First-principles data

Q: What does r2SCAN meta-GGA give for B7AsO12 [P21/c]?
A: The ΔEf is -2.36 eV/atom.